| crystal | space group | functional | formation energy per atom [eV per atom] |
|---|---|---|---|
| Sc5Ge2Bi2 | Cmce | DFT-r2SCAN | -0.9 |
| Sc₆GeS₃ | C2/m, monoclinic | DFT-r2SCAN | -1.4 |
| InCd₂AgS₄ | Cm, monoclinic | r2SCAN+rVV10 | -0.7 |
| Bi6O8S | R-3 | DFT-r2SCAN | -1.2 |
| ZrSn2Se4 | Pbam | r2SCAN+rVV10 | -0.9 |
| Ba₂N | R3̄m, rhombohedral | r2SCAN+rVV10 | -0.6 |
| ZrSeS | P3m1, trigonal | r2SCAN+rVV10 | -1.7 |
| Sc₂YSb | Cmcm, orthorhombic | DFT-r2SCAN | -0.7 |
| Ge₂Po | Cmcm, orthorhombic | r2SCAN+D4 | 0.1 |
| Sb₄Se₃S₃ | Pmc2₁, orthorhombic | HSE06+D3 | -0.3 |
| Nb₃Ti₂ | I4/mmm, tetragonal | DFT-r2SCAN | 0.1 |
| TiSr₂Na₄As₄ | Cc, monoclinic | DFT-HSE06 | -0.9 |